With GGA-PBE, we obtain for the H_{i}^{0} defect in trigonal Pt2Al3 (P-3m1) (30 atoms per supercell) a N(E) within ~0.4 eV of EF of 0.188 states/eV per atom.

With GGA-PBE, we obtain for the Ti_{Ta} defect in tetragonal ZrTaC2 (P4/mmm) ((001)-oriented, in-plane biaxial strain of -1.6%, 1 of 8 sites doped) a N(E) within ~0.4 eV of EF of 0.254 states/eV per atom.

With GGA-PBE, we obtain for the (010) face of orthorhombic MnIrSi (Pnma) (5.8 Å thick) an electron work function of 4.70 eV.

Calculations on cubic PtSe2 (platinum diselenide) (Pa-3) with MACE-MPA-0 (machine-learned potential) yield an E_f of -0.22 eV atom⁻¹.

Calculations on the (0001) face of rhombohedral bismuth (R-3m) (3.9 Å thick) with PET-OMAD-S (machine-learned potential) yield a surface energy γ of 0.22 J m⁻². Experimentally, Bi (phase not stated) has a mean surface energy of 0.5 J/m² (513 K).

With PET-OMat-S+D3(BJ) (machine-learned potential), we obtain for trigonal ScInSe3 (P3m1) a Voigt–Reuss–Hill shear modulus of 16.79 GPa, a Young's modulus E in the Hill approximation of 43.81 GPa, a c11 of 75.53 GPa, a c12 of 29.60 GPa, a c13 of 19.46 GPa and a c33 of 55.25 GPa.

With HSE06 hybrid DFT, we obtain for Si3Ge (P-4m2) a theoretical band-gap energy of 0.94 eV.

Calculations on the (110) face of tetragonal ordered Mg0.5Zn0.5O (P4/mmm) (8.6 Å thick) with vdW-DF-C09 yield a theoretical band-gap energy of 1.44 eV. In experiments on Mg0.5Zn0.5O (alloy), the band gap is 4.5 eV (film).

Calculations on tetragonal Ni2B (dinickel boride) (I4/mcm) with GGA-PBEsol yield a length of lattice vector a of 4.921 angstrom, a unit cell dimension c of 4.210 angstrom, a mass density of 8.352 g cm⁻³, a mean NN distance of 2.109 angstrom and a minimum distance between any two atoms of 2.105 angstrom. In experiments on Ni2B (I4/mcm), a = 4.99, c = 4.245 Å (CuAl2 type (C16), X-ray diffraction) and the density is 7.9 g/cm³ (CuAl2 type).

Calculations on the Si_{Ge}^{0} defect in tetragonal GeSi5 (I-4m2) (30 atoms per supercell) with GGA-PBEsol yield an average displacement of first-nearest-neighbor atoms away from the defect site of -0.039 angstrom and a largest host-atom relaxation distance of 0.039 angstrom.

Calculations on α-molybdenum disilicide with WC yield a N(E) within ~0.2 eV of EF of 0.088 states/eV per atom.

With GGA-PBE, we obtain for a neutral Sb vacancy in La4Sb3 (I-43d) (28-atom cell, La-rich) an E_form of 1.03 eV.

Calculations on the (010) face of orthorhombic ordered Ta0.25Nb0.75Ru (Cmmm) (5.9 Å thick) with r2SCAN meta-GGA (remark: doubtful) yield a N(E) within ~0.2 eV of EF of 1.056 states/eV per atom.

With PBE+D3(BJ), we obtain for trigonal HfTeSe (P3m1) a N(E) within ~0.4 eV of EF of 0.224 states/eV per atom.

Calculations on rhombohedral TaSiC2 (R3m) with GGA-PBE yield a N(E) within ~0.4 eV of EF of 0.345 states/eV per atom.

Calculations on the Hf_{Ti} defect in rhombohedral TiCrC2 (R-3m) (1/7 substitution) with r2SCAN meta-GGA yield an average distance from the dopant site to its 6 nearest neighbors of 2.212 angstrom.

Calculations on trigonal CSi3 (P3m1) with r2SCAN+rVV10 (remark: doubtful: it includes the strain energy of another functional's geometry) yield an E_f of 0.28 eV atom⁻¹.

Calculations on orthorhombic AlB2N2P (Imm2) with PET-MAD-S 1.6 (machine-learned potential) yield a softest optical mode frequency at q = 0 (negative if unstable) of 135.7 cm^-1.

Calculations on rhombohedral Y2ScAlO6 (R3) with GGA-PBEsol yield a direction-averaged hole mass mh (harmonic mean) of 1.757 m₀, a Voigt–Reuss–Hill shear modulus of 71.45 GPa, a Young's modulus E in the Hill approximation of 188.0 GPa, a highest zone-center phonon frequency of the computed cell of 634.5 cm^-1, a mixing energy relative to YAlO3 and YScO3 in the R-3 structure of 13.30 meV per atom and a νH of 0.316.

Calculations on monoclinic RuNiGeSi (P21) with r2SCAN+rVV10 yield a Voigt–Reuss–Hill shear modulus of 93.48 GPa, a Young's modulus E in the Hill approximation of 243.2 GPa and a νH of 0.301.

Calculations on the Al_{Nb}^{0} defect (14-fold site) in hexagonal AlNb2 (P63/mmc) (36 atoms per supercell) with GGA-PBEsol yield an average displacement of first-nearest-neighbor atoms away from the defect site of 0.004 angstrom and a largest host-atom relaxation distance of 0.110 angstrom.

Calculations on the (001) face of scheelite-type strontium molybdate (I41/a) (9.1 Å thick) with DFT-LDA yield a theoretical band-gap energy of 3.52 eV.

Calculations on the (11-20) face of trigonal MgCd2O3 (P3m1) (8.7 Å thick) with PET-MAD-S 1.6+D3(BJ) (machine-learned potential) yield a surface energy γ of 1.14 J m⁻².

Calculations on the (11-20) face of rhombohedral Li2Mg4CoAu (R-3m) (9.0 Å thick) with PET-MAD-S 1.6 (machine-learned potential) yield a surface energy γ of 1.00 J m⁻².